Compound; System; Method; Remark; Base-10 logarithm of the first-order rate constant in s⁻¹ for reaction of the adsorbed reactant at 25 °C; Base-10 logarithm of the first-order rate constant in s⁻¹ for reaction of the adsorbed reactant at 250 °C; Base-10 logarithm of the first-order rate constant in s⁻¹ for reaction of the adsorbed reactant at 600 °C
bare α-quartz SiO₂(0001) reconstructed into surface Si–O–Si bridges; "etch step (*O)3SiF + HF(g) + H2O(g) → (*O)2SiF2 + *OH + H2O(g) (HF breaking the Si-O back bond, with H2O as the proton's relay; once the site has reacted with 1 HF), computational cell spanning 1.44 nm² in the surface plane"; transition-state theory on HSE06-D3(BJ)//r2SCAN+rVV10 with a ωB97M-V cluster correction; "r2SCAN+rVV10 missed its lab check on barriers; the products lie above the transition state"; 0.7; 5.1; 7.5